First-principles data

Crystal  Symmetry  Case  Functional  E_surf [J/m²]
Zr2Se2S  #70  (100) face  r2SCAN meta-GGA  0.51
Hf3CN  #70  (012) face  r2SCAN meta-GGA  2.30